C2/m β-Ga2O3 as a free-standing (001) film of 6 cation layers, indexed on a 12.2 × 3.0 × 5.8 Å cell, 2×1 cell, with 4 H2O taken up on each face per 37 Å² cell
functional: r²SCAN+rVV10
remark: not checked against measurements
surface stress along the cell's 6.08 Å edge (positive if tensile): 0.44 N/m
surface stress perpendicular to the cell's 6.08 Å edge (positive if tensile): 0.14 N/m
magnitude of the shear surface stress along the cell's 6.08 Å edge: 0.19 N/m